Calculated properties

[r2SCAN+rVV10] PbSeBr₆ (R3̄, rhombohedral): first-neighbor distance r(Se–Br) = 2.59 Å, first-neighbor distance r(Pb–Br) = 3.03 Å